First-principles data

gaseous PdCp(OH), name: (cyclopentadienyl)(hydroxo)palladium | binary-encounter-Bethe (BEB) theory on G0W0 levels//ωB97X-D3(BJ) (remark: not checked against measurements; a ground state's spin is unsure) | total ionisation cross section σ_ion for 50 eV electrons: 19.3 Å² | total ionisation cross section σ_ion for 70 eV electrons: 20.5 Å² | total ionisation cross section σ_ion for 100 eV electrons: 20.2 Å² | total ionisation cross section σ_ion for 200 eV electrons: 16.4 Å² | total ionisation cross section σ_ion for 500 eV electrons: 9.88 Å² | total ionisation cross section σ_ion for 1000 eV electrons: 6.05 Å²
gaseous Y(NH2)(NMe2)2, name: amidobis(dimethylamido)yttrium | binary-encounter-Bethe (BEB) theory on G0W0 levels//ωB97X-D3(BJ) (remark: not checked against measurements) | total ionisation cross section σ_ion for 50 eV electrons: 25.0 Å² | total ionisation cross section σ_ion for 70 eV electrons: 26.2 Å² | total ionisation cross section σ_ion for 100 eV electrons: 25.3 Å² | total ionisation cross section σ_ion for 200 eV electrons: 19.9 Å² | total ionisation cross section σ_ion for 500 eV electrons: 11.6 Å² | total ionisation cross section σ_ion for 1000 eV electrons: 7.02 Å²
gaseous Zr(NEtMe)2, name: bis(ethylmethylamido)zirconium | binary-encounter-Bethe (BEB) theory on G0W0 levels//ωB97X-D3(BJ) (remark: not checked against measurements; a ground state's spin is unsure; spin-contaminated) | total ionisation cross section σ_ion for 50 eV electrons: 29.5 Å² | total ionisation cross section σ_ion for 70 eV electrons: 30.4 Å² | total ionisation cross section σ_ion for 100 eV electrons: 29.1 Å² | total ionisation cross section σ_ion for 200 eV electrons: 22.6 Å² | total ionisation cross section σ_ion for 500 eV electrons: 13.0 Å² | total ionisation cross section σ_ion for 1000 eV electrons: 7.86 Å²
gaseous HfEtCl2, name: dichloro(ethyl)hafnium | binary-encounter-Bethe (BEB) theory on G0W0 levels//ωB97X-D3(BJ) (remark: not checked against measurements) | total ionisation cross section σ_ion for 50 eV electrons: 17.3 Å² | total ionisation cross section σ_ion for 70 eV electrons: 17.9 Å² | total ionisation cross section σ_ion for 100 eV electrons: 17.1 Å² | total ionisation cross section σ_ion for 200 eV electrons: 13.2 Å² | total ionisation cross section σ_ion for 500 eV electrons: 7.55 Å² | total ionisation cross section σ_ion for 1000 eV electrons: 4.53 Å²
gaseous SiMe2Ph, name: dimethyl(phenyl)silicon | binary-encounter-Bethe (BEB) theory on G0W0 levels//ωB97X-D3(BJ) (remark: not checked against measurements) | total ionisation cross section σ_ion for 50 eV electrons: 23.7 Å² | total ionisation cross section σ_ion for 70 eV electrons: 24.5 Å² | total ionisation cross section σ_ion for 100 eV electrons: 23.4 Å² | total ionisation cross section σ_ion for 200 eV electrons: 18.1 Å² | total ionisation cross section σ_ion for 500 eV electrons: 10.4 Å² | total ionisation cross section σ_ion for 1000 eV electrons: 6.26 Å²
gaseous Mo(NMe2)4, name: tetrakis(dimethylamido)molybdenum | binary-encounter-Bethe (BEB) theory on G0W0 levels//ωB97X-D3(BJ) (remark: not checked against measurements) | total ionisation cross section σ_ion for 50 eV electrons: 42.2 Å² | total ionisation cross section σ_ion for 70 eV electrons: 44.0 Å² | total ionisation cross section σ_ion for 100 eV electrons: 42.4 Å² | total ionisation cross section σ_ion for 200 eV electrons: 33.3 Å² | total ionisation cross section σ_ion for 500 eV electrons: 19.4 Å² | total ionisation cross section σ_ion for 1000 eV electrons: 11.7 Å²
gaseous Ru(MeCp)H, name: hydrido(methylcyclopentadienyl)ruthenium | binary-encounter-Bethe (BEB) theory on G0W0 levels//ωB97X-D3(BJ) (remark: not checked against measurements) | total ionisation cross section σ_ion for 50 eV electrons: 22.3 Å² | total ionisation cross section σ_ion for 70 eV electrons: 23.1 Å² | total ionisation cross section σ_ion for 100 eV electrons: 22.3 Å² | total ionisation cross section σ_ion for 200 eV electrons: 17.6 Å² | total ionisation cross section σ_ion for 500 eV electrons: 10.3 Å² | total ionisation cross section σ_ion for 1000 eV electrons: 6.21 Å²
gaseous Rh(allyl)2, name: bis(allyl)rhodium | binary-encounter-Bethe (BEB) theory on G0W0 levels//ωB97X-D3(BJ) (remark: not checked against measurements) | total ionisation cross section σ_ion for 50 eV electrons: 23.3 Å² | total ionisation cross section σ_ion for 70 eV electrons: 24.3 Å² | total ionisation cross section σ_ion for 100 eV electrons: 23.5 Å² | total ionisation cross section σ_ion for 200 eV electrons: 18.5 Å² | total ionisation cross section σ_ion for 500 eV electrons: 10.9 Å² | total ionisation cross section σ_ion for 1000 eV electrons: 6.58 Å²
gaseous WO(NH2)2, name: diamidooxotungsten | binary-encounter-Bethe (BEB) theory on G0W0 levels//ωB97X-D3(BJ) (remark: not checked against measurements) | total ionisation cross section σ_ion for 50 eV electrons: 12.6 Å² | total ionisation cross section σ_ion for 70 eV electrons: 13.2 Å² | total ionisation cross section σ_ion for 100 eV electrons: 12.9 Å² | total ionisation cross section σ_ion for 200 eV electrons: 10.3 Å² | total ionisation cross section σ_ion for 500 eV electrons: 6.16 Å² | total ionisation cross section σ_ion for 1000 eV electrons: 3.75 Å²
gaseous La(allyl)3, name: tris(allyl)lanthanum | binary-encounter-Bethe (BEB) theory on G0W0 levels//ωB97X-D3(BJ) (remark: not checked against measurements) | total ionisation cross section σ_ion for 50 eV electrons: 31.0 Å² | total ionisation cross section σ_ion for 70 eV electrons: 32.0 Å² | total ionisation cross section σ_ion for 100 eV electrons: 30.6 Å² | total ionisation cross section σ_ion for 200 eV electrons: 23.6 Å² | total ionisation cross section σ_ion for 500 eV electrons: 13.5 Å² | total ionisation cross section σ_ion for 1000 eV electrons: 8.12 Å²
gaseous Mo(PMe3), name: (trimethylphosphine)molybdenum | binary-encounter-Bethe (BEB) theory on G0W0 levels//ωB97X-D3(BJ) (remark: not checked against measurements; a ground state's spin is unsure) | total ionisation cross section σ_ion for 50 eV electrons: 21.7 Å² | total ionisation cross section σ_ion for 70 eV electrons: 21.9 Å² | total ionisation cross section σ_ion for 100 eV electrons: 20.5 Å² | total ionisation cross section σ_ion for 200 eV electrons: 15.6 Å² | total ionisation cross section σ_ion for 500 eV electrons: 8.89 Å² | total ionisation cross section σ_ion for 1000 eV electrons: 5.32 Å²
gaseous HfCp2(NH2)2, name: diamidobis(cyclopentadienyl)hafnium | binary-encounter-Bethe (BEB) theory on G0W0 levels//ωB97X-D3(BJ) (remark: not checked against measurements) | total ionisation cross section σ_ion for 50 eV electrons: 34.2 Å² | total ionisation cross section σ_ion for 70 eV electrons: 35.7 Å² | total ionisation cross section σ_ion for 100 eV electrons: 34.4 Å² | total ionisation cross section σ_ion for 200 eV electrons: 27.0 Å² | total ionisation cross section σ_ion for 500 eV electrons: 15.7 Å² | total ionisation cross section σ_ion for 1000 eV electrons: 9.51 Å²
gaseous Mo(O2CH), name: (formato)molybdenum | binary-encounter-Bethe (BEB) theory on G0W0 levels//ωB97X-D3(BJ) (remark: not checked against measurements) | total ionisation cross section σ_ion for 50 eV electrons: 11.1 Å² | total ionisation cross section σ_ion for 70 eV electrons: 11.8 Å² | total ionisation cross section σ_ion for 100 eV electrons: 11.6 Å² | total ionisation cross section σ_ion for 200 eV electrons: 9.53 Å² | total ionisation cross section σ_ion for 500 eV electrons: 5.77 Å² | total ionisation cross section σ_ion for 1000 eV electrons: 3.54 Å²
gaseous CoH(iPr-amd), name: (N,N'-diisopropylacetamidinato)hydridocobalt | binary-encounter-Bethe (BEB) theory on Hartree-Fock orbitals with an ωB97M-V threshold (remark: not checked against measurements; its ionization threshold is unsure) | total ionisation cross section σ_ion for 50 eV electrons: 24.4 Å² | total ionisation cross section σ_ion for 70 eV electrons: 26.5 Å² | total ionisation cross section σ_ion for 100 eV electrons: 26.3 Å² | total ionisation cross section σ_ion for 200 eV electrons: 21.6 Å² | total ionisation cross section σ_ion for 500 eV electrons: 13.1 Å² | total ionisation cross section σ_ion for 1000 eV electrons: 8.08 Å²
gaseous HfCp(OH)2, name: (cyclopentadienyl)dihydroxohafnium | binary-encounter-Bethe (BEB) theory on G0W0 levels//ωB97X-D3(BJ) (remark: not checked against measurements) | total ionisation cross section σ_ion for 50 eV electrons: 20.6 Å² | total ionisation cross section σ_ion for 70 eV electrons: 21.7 Å² | total ionisation cross section σ_ion for 100 eV electrons: 21.0 Å² | total ionisation cross section σ_ion for 200 eV electrons: 16.8 Å² | total ionisation cross section σ_ion for 500 eV electrons: 9.90 Å² | total ionisation cross section σ_ion for 1000 eV electrons: 6.02 Å²
gaseous Rh(CO)(PH3), name: carbonyl(phosphine)rhodium | binary-encounter-Bethe (BEB) theory on G0W0 levels//ωB97X-D3(BJ) (remark: not checked against measurements) | total ionisation cross section σ_ion for 50 eV electrons: 15.1 Å² | total ionisation cross section σ_ion for 70 eV electrons: 15.7 Å² | total ionisation cross section σ_ion for 100 eV electrons: 15.2 Å² | total ionisation cross section σ_ion for 200 eV electrons: 12.1 Å² | total ionisation cross section σ_ion for 500 eV electrons: 7.19 Å² | total ionisation cross section σ_ion for 1000 eV electrons: 4.38 Å²